Simulation summary

At the HSE06 on r²SCAN geometries level, an O atom (bonded to 1 In and 2 Zn; to 1 In and 3 Zn without the defect; 1.69 Å from the defect) at interstitial H (charge -1; as a hydroxyl; nearest metals Ga at 2.4 Å, In at 2.5 Å, Zn at 2.7 Å, In at 2.9 Å and In at 3.0 Å) in low-density amorphous InGaZnO₄ (4.75 g/cm³) (remark: such values missed their lab check; a learned potential made the glass; metals trap two of the electrons, and in HSE06 such forms are almost never as stable as charge +1) shows an oxygen-17 quadrupolar coupling C_Q of 3.28 MHz.